r²SCAN+rVV10 gives Fm-3m ScAs(100) on P-62m CaP(10-10) (remark: this method failed a lab check: work of separation) a work of separation (WoS) of 1.22 J m⁻².